Computed values

low-density a-InGaZnO₄ model with ρ = 4.75 g·cm⁻³, O atom (bonded to 2 In and 1 Ga; 3.99 Å from the defect) at interstitial H (charge -1; as a hydroxyl; nearest metals Ga at 2.4 Å, Zn at 2.6 Å, In at 2.6 Å, Ga at 3.0 Å and Ga at 3.1 Å) by r2SCAN (remark: not checked against measurements; a learned potential made the glass; metals trap two of the electrons, and in HSE06 such forms are almost never as stable as charge +1; includes a lasting rearrangement of the glass; without the cell's charged background, about 0.2 eV higher per unit of positive charge; with the core hole its sign may differ) => initial-state oxygen 1s core-electron binding energy minus its mean value in the film without defects -0.18 eV, initial-state contribution to the O 1s binding energy shift, referenced to the same atom with no defect present 0.24 eV